Within DFT (PBEsol), Ba$_2$ScFeO$_6$ [Fm$\bar{3}$m] is found to have a net spin moment of 0.3 Bohr magnetons per atom.
In experiments on unstrained VO2 (phase not stated), the band gap is 0.67 eV (semiconducting state, below transition). Within HSE06 hybrid DFT, rutile VO2 [P42/mnm] (+1.5% shear strain between [001] and [100]) (remark: doubtful: the cells may be in different spin or electronic states, so their differences needn't come from the stated change) is found to have a calculated E$_{gap}$ of 1.5 eV.